Calculated properties

Within HSE06, La on Hf's site next to N on O's site in HfSiO4 (I41/amd) (in its lowest form at each charge) (remark: the pair may not be bound; the supercell may bias an open shell's anisotropy; not checked against measurements) is found to have a change in formation energy at a hydrostatic volume change of -1.5% (charge -1, Fermi level at the valence band top) of 441 meV, a change in formation energy at a hydrostatic volume change of +1.5% (charge -1, Fermi level at the valence band top) of -433 meV, a change in formation energy at -2% biaxial strain in the (001) plane (charge -1, Fermi level at the valence band top) of 836 meV, a change in formation energy at +2% biaxial strain in the (001) plane (charge -1, Fermi level at the valence band top) of -747 meV, a change in formation energy at -1% strain under uniaxial stress along [100] in the most favourable orientation (charge -1, Fermi level at the valence band top) of 176 meV and a change in formation energy at +1% strain under uniaxial stress along [100] in the most favourable orientation (charge -1, Fermi level at the valence band top) of -201 meV. Within PBEsol ΔSCF on r²SCAN+rVV10 geometries, a C atom (bonded to 3 H and C; one of 4 alike) of intact adsorbed Si(OEt)4 on bare m-HfO2(001) surface (coverage 0.95 per nm²) (remark: not checked against measurements; the surface is metastable, as it has a lower form; partly dissociated, with a bond stretched by over 18%; at best metastable, as a reacted form is lower) is found to have a core-level C 1s binding-energy shift (relative to C bonded to 3 H and C in gaseous Si(OEt)4) of -0.04 eV.